First-principles data

[MS-PBEl] CuSn₂As₃ (space group Cc, #9), S-on-As substitution (S_{As}) (site 2 of 3), 1 of 18 replaced (remark: doubtful: it includes the strain energy of another functional's geometry): substitutional energy = 0.35 eV
[r²SCAN+D4] ThCdNAs (space group R-3m, #166), P-on-N substitution (P_{N}), 1 of 8 replaced: substitutional energy = 2.23 eV
[r²SCAN+rVV10] Hf3ZrS5Te3 (space group Pm), Bi substituting for Te (next to 2 Hf and 1 Zr), 1 in 6 (remark: doubtful: it includes the strain energy of another functional's geometry): substitutional energy = 1.50 eV
[rev-vdW-DF2] Sc₆GeSe₂S₃ (space group C2/m, #12), Lu-on-Sc substitution (Lu_{Sc}) (site 2 of 2), 1 of 18 replaced (remark: doubtful: it includes the strain energy of another functional's geometry): substitutional energy = 0.11 eV
[HSE06] SnTiO₃ (space group P-1, #2), Ga-on-Ti substitution (Ga_{Ti}), 1 of 6 replaced (remark: doubtful: it includes the strain energy of another functional's geometry): substitutional energy = 5.29 eV
[r²SCAN+rVV10] Pb₃Cd₃S₄Se₂ (space group Cm, #8), In-on-Cd substitution (In_{Cd}) (next to 4 S), 1 of 9 replaced: substitutional energy = 0.70 eV
[PBEsol] AgAl6 (space group R-3m), Cd substituting for Ag, 1 in 4: substitutional energy = 0.47 eV
[r²SCAN+D3(BJ)] Cd2Hg2ZnS5 (space group F222), Li substituting for Hg, 1 in 6: substitutional energy = -1.02 eV
[LDA] InAlAsSb (space group Pm, #6), P-on-Sb substitution (P_{Sb}) (next to 1 Al and 3 In), 1 of 6 replaced: substitutional energy = -0.53 eV
[HSE06] L12 Fe₃Ga, Hg-on-Ga substitution (Hg_{Ga}), 1 of 8 replaced: substitutional energy = 1.18 eV
[HSE06+D3(BJ)] Pt₄S₂Se₃Te₃, Bi-on-Te substitution (Bi_{Te}) (site 1 of 3) in a sheet, 1 of 6 replaced (remark: doubtful: it includes the strain energy of another functional's geometry): substitutional energy = 0.20 eV
[PBEsol] Sn3Si13 (space group Cm), Co substituting for Si (site 5 of 13), 1 in 26 (remark: doubtful: it relaxed to a cell whose proportions differ from the given one's by over 8%): substitutional energy = 1.05 eV
[rev-vdW-DF2] Sb₂S₂Se (space group C2/m, #12), Cl-on-S substitution (Cl_{S}) (3-fold site), 1 of 12 replaced (remark: doubtful: it includes the strain energy of another functional's geometry): substitutional energy = 0.00 eV
[rev-vdW-DF2] BaMg₂AuAg (space group I4mm, #107), K-on-Ba substitution (K_{Ba}), 1 of 5 replaced (remark: doubtful: it includes the strain energy of another functional's geometry): substitutional energy = 1.22 eV
[PBEsol] CdZn₂S₃ (space group P6₃mc, #186), Au-on-Zn substitution (Au_{Zn}) (site 2 of 2), 1 of 16 replaced: substitutional energy = 2.58 eV
[PBEsol] MgBeSn₂P₄ (space group I-4, #82), Zn-on-Mg substitution (Zn_{Mg}), 1 of 4 replaced: substitutional energy = 0.33 eV